{"formula": "amorphous Ga-Zn oxide (Ga:Zn = 2:1)", "case": "O atom (neighbours Ga at 1.80 Å (which has 4 O), Ga at 1.85 Å (3 O), Zn at 1.91 Å (4 O); 2.83 Å from the defect) at an O vacancy holding two H (charge 0; as two H on metals; the missing O was bonded to 3 Ga; nearest metals Ga at 1.8 Å, Ga at 2.1 Å, Ga at 2.2 Å, Zn at 3.4 Å and Ga at 3.5 Å)", "xc": "r2SCAN ΔSCF", "remark": "not checked against measurements; a learned potential made the glass", "O 1s binding energy relative to the average for oxygen in the defect-free film [eV]": -0.41}
{"formula": "hydroxylated anatase TiO2(001) at a terminal OH coverage of 4.7 nm⁻²", "case": "O atom (in C8H19O3Ti; bonded to H and Ti, and to Ti of the surface; donating an H bond to O) of the adsorbed product of the step O-Ti(OtBu)3* + H2O → O-Ti(OH)(OtBu)2* + tBuOH (earlier: Ti(OtBu)4 binds at O-H and loses OtBu as tBuOH), adsorbed at a surface density of 0.78 × 10¹⁴ per cm²", "xc": "PBEsol ΔSCF on r2SCAN+rVV10 geometries", "remark": "not checked against measurements; the real surface's full reconstruction is left out; the product may have lower forms", "O 1s core-level shift with respect to O bound to 2 H atoms in gaseous H2O [eV]": -3.08}
{"formula": "bare InAs(110) surface", "case": "O atom (in CH3O; bonded to C, and to In of the surface) of the adsorbed product of the step MeOH → OMe* + H* (MeOH dissociates at a bond to H), adsorbed at a surface density of 0.64 × 10¹⁴ per cm²", "xc": "HSE06 ΔSCF on r2SCAN+rVV10 geometries", "remark": "not checked against measurements; the product may have lower forms", "chemical shift ΔEb of the O 1s binding energy relative to O bound to H and C in gaseous methyl alcohol [eV]": -4.75}
{"formula": "monoclinic HfO2(001) between Ti3AlC(001) electrodes", "case": "O atom (bonded to 3 Hf at 1.98 to 2.13 Å; 3.4 Å from the defect's centre; 4.3 Å into the monoclinic HfO2(001) from the electrode's outer plane) at Nb on Hf's site (2.2 Å into the monoclinic HfO2(001) from the electrode's outer plane) in a stack", "xc": "LAK ΔSCF on r2SCAN geometries", "remark": "atoms' shifts narrowly missed their lab check; one small model of the interface; the stack's own moments are left out", "ΔEB(O 1s) relative to the same atom in the defect-free system [eV]": -0.81}
{"formula": "SiO2 on 4H-SiC(1-100)", "case": "O atom (bonded to 1 H at 1.00 Å and 1 Si at 1.61 Å with an angle of 112°; bonded to the added H; 2.0 Å into the amorphous SiO2 from the interface) at interstitial H (charge -1; 1.2 Å into the amorphous SiO2 from the interface) in a stack", "xc": "HSE06 ΔSCF", "remark": "atoms' shifts narrowly missed their lab check; one small model of the interface; its carriers may lie in a trap of the stack's own; the H stays a proton, with its electrons on the stack's own atoms", "O 1s binding energy shift relative to the average inside the defect-free amorphous SiO2 [eV]": -2.23}
{"formula": "amorphous Ta2O5 between TiN(001) electrodes with 5.2 more O per nm²", "case": "added O atom (bonded to 2 Ti at 1.82 to 1.95 Å and 1 Ta at 2.18 Å; 1.8 Å into the amorphous Ta2O5 from the electrode's outer plane) at interstitial O (1.8 Å into the amorphous Ta2O5 from the electrode's outer plane) in a stack", "xc": "PBEsol ΔSCF on r2SCAN geometries", "remark": "atoms' shifts narrowly missed their lab check; one small model of the interface; includes a wider rearrangement of the stack; the shift's zero is unsure by a few tenths of an eV", "ΔEB(O 1s) relative to the mean EB 3 to 5.5 Å from the metal in amorphous Ta2O5 without the defect [eV]": -0.46, "O 1s initial-state BE shift relative to the average for atoms between 3 and 5.5 Å from the metal in pristine amorphous Ta2O5 [eV]": 0.25, "O 1s final-state shift relative to the mean line of defect-free amorphous Ta2O5 between 3 and 5.5 Å from the metal [eV]": -0.71}
{"formula": "wurtzite BeO", "case": "missing Be atom neighboring O-site F, charge -1, atom: O with 3 Be at 1.54 to 1.55 Å, 1.8 Å from the defect", "xc": "PBEsol ΔSCF on r2SCAN geometries", "remark": "such values missed their lab check", "ΔEB(O 1s) relative to the perfect crystal [eV]": -2.16}
{"formula": "HfO2/SiO2/strained-Si0.75Ge0.25(001) stack (Si in-plane lattice parameter)", "case": "O atom (bonded to 2 Si at 1.66 Å with an angle of 162°; 3.0 Å from the defect's centre; 2.7 Å into the amorphous SiO2 from the SiO2/HfO2 interface nearest the channel's lower face) at a Si dangling bond (backed by two Ge and one Si) with added OH (charge 0; 0.3 Å into the amorphous SiO2 from the Si0.75Ge0.25/SiO2 interface at the channel's lower face) in a stack", "xc": "PBEsol ΔSCF on HSE06 geometries", "remark": "atoms' shifts narrowly missed their lab check; one small model of the interface; the alloy is an ordered stand-in", "ΔEB(O 1s) relative to the same atom in the defect-free system [eV]": -0.17, "O 1s ΔBE, initial-state part (with defect minus without, same atom) [eV]": -0.20, "final-state contribution to the O 1s core-level shift relative to the same atom without the defect [eV]": 0.03}
{"formula": "amorphous indium-zinc oxide (5:1 In:Zn)", "case": "O atom (neighbours In at 2.08 Å (which has 5 O), In at 2.12 Å (5 O), In at 2.21 Å (6 O), Zn at 2.25 Å (5 O); 3.72 Å from the defect) at an O vacancy holding two H (charge 0; as two H on metals; the missing O was bonded to 3 In; nearest metals In at 1.8 Å, In at 2.3 Å, In at 2.4 Å, In at 3.1 Å and In at 3.3 Å)", "xc": "HSE06 ΔSCF on r2SCAN geometries", "remark": "not checked against measurements; a learned potential made the glass", "O 1s binding energy relative to the average for oxygen in the defect-free film [eV]": -0.30}
{"formula": "non-crystalline In–Ga–Zn oxide with [In]:[Ga]:[Zn] = 1:3:2", "case": "O atom (neighbours Ga at 1.79 Å (which has 4 O), Ga at 1.96 Å (5 O), In at 2.33 Å (4 O); 3.23 Å from the defect) at an O vacancy with one H 2.5 Å away (charge -1; as H on metal; the missing O was bonded to 2 In, 1 Ga and 1 Zn; the metals nearest to the vacant site are In at 1.8 Å, In at 1.9 Å, Ga at 2.3 Å, Zn at 2.5 Å and Zn at 3.7 Å)", "xc": "r2SCAN ΔSCF", "remark": "not checked against measurements; a learned potential made the glass; metals trap two of the electrons, and in HSE06 such forms are almost never as stable as charge +1; without the cell's charged background, about 0.2 eV higher per unit of positive charge", "O 1s binding energy relative to the average for oxygen in the defect-free film [eV]": -0.49}
{"formula": "zircon-type HfSiO4", "case": "Si on the Hf site neighboring Si on the Hf site, charge 0, atom: O with 2 Si at 1.64 to 1.69 Å, 1.7 Å from the defect", "xc": "HSE06 ΔSCF on r2SCAN geometries", "remark": "such values missed their lab check", "ΔEB(O 1s) relative to the perfect crystal [eV]": 0.11}
{"formula": "bare (111)-oriented iridium surface", "case": "O atom (in CH2O; bonded to C, and to 2 Ir of the surface) of the adsorbed product of the step OMe* → H2C=O* + H* (earlier: OMe is adsorbed alone), adsorbed at a surface density of 0.98 × 10¹⁴ per cm²", "xc": "PBEsol ΔSCF on r2SCAN+rVV10 geometries", "remark": "not checked against measurements; the product may have lower forms", "core-level O 1s binding-energy shift (relative to O bonded to H and C in gaseous MeOH, after adding the adsorbate-free surface's work function) [eV]": -2.75}